Calculated properties

MgSnAs<sub>2</sub>O<sub>8</sub> (space group C2/m, no. 12), cell parameters taken from MgSnP<sub>2</sub>O<sub>8</sub> by DFT (PBEsol) => calculated band gap 1.79 eV
RhCo<sub>4</sub>NiGa<sub>2</sub> (space group R-3m, no. 166) by DFT (PBEsol) => density of states within about 0.2 eV of the Fermi level 1.055 states/eV per atom, spin polarisation near the Fermi level -55.72 %, largest spin moment on one atom 1.265 μB
In<sub>4</sub>Al<sub>3</sub>As<sub>6</sub>Sb (space group R3m, no. 160) by hybrid DFT (HSE06) => calculated band gap 0.84 eV
Mg<sub>4</sub>Zn<sub>3</sub>O<sub>7</sub> (space group R-3m, no. 166), 29% unlike-species pairs, R-3m ordering by DFT (PBEsol) => energy relative to the R-3m order with 14% unlike pairs -1.427 meV/atom
K<sub>4</sub>AuI<sub>2</sub>Cl (space group Cmmm, no. 65) by hybrid DFT (HSE06) => volume 41.4 Å³/atom
GaSeS (space group Pmna, no. 53) by PET-MAD-S 1.6 (machine-learned potential) => energy of formation -0.58 eV/atom
ZnInSbTe (space group R3m, no. 160) by PET-OMAD-S (machine-learned potential) => elastic constant C44 20.20 GPa, Poisson's ratio (Hill average) 0.282, longitudinal speed of sound in a polycrystal 3.589 km/s, transverse speed of sound in a polycrystal 1.977 km/s, elastic Debye temperature 207.7 K
In<sub>4</sub>NPAs<sub>2</sub> (space group P3m1, no. 156) by PET-OMAD-S (machine-learned potential) => elastic constant C44 23.58 GPa, Poisson's ratio (Hill average) 0.316, Vickers hardness (empirical estimate) 4.103 GPa, longitudinal speed of sound in a polycrystal 4.241 km/s, transverse speed of sound in a polycrystal 2.198 km/s, elastic Debye temperature 253.4 K
epsilon-Ti<sub>2</sub>N (space group P4<sub>2</sub>/mnm, no. 136), -1.2% (100) biaxial strain by DFT (PBEsol) => density of states within about 0.2 eV of the Fermi level 0.469 states/eV per atom, energy relative to the unstrained cell 3.815 meV/atom, mean in-plane stress, positive in tension -4.103 GPa
ZnCoCr<sub>3</sub>AlSe<sub>8</sub> (space group R3m, no. 160) by DFT (r2SCAN) (remark: not the ground state) => energy of formation -0.80 eV/atom
Al<sub>3</sub>B<sub>2</sub>Sb<sub>5</sub> (space group I-4m2, no. 119) by hybrid DFT (HSE06) => calculated smallest direct gap 0.799 eV
Mg3Nb6O11 (space group P-3m1), +1.5% biaxial strain in the (10-10) plane by GW (G0W0@r2SCAN) => calculated band gap 1.07 eV